Within HISS, an S vacancy with added Cl near the interface of amorphous HfO2 on monolayer WS2 (1.5 Å into the monolayer WS2 from interface 1) (remark: one site in one model; one charge is only metastable; includes a wider rearrangement of the stack; its depth differs with its charge; the same calculation in HSE06 missed its lab check) is found to have an E_t − E_V (-2/-3, ML WS2) of 2.16 eV.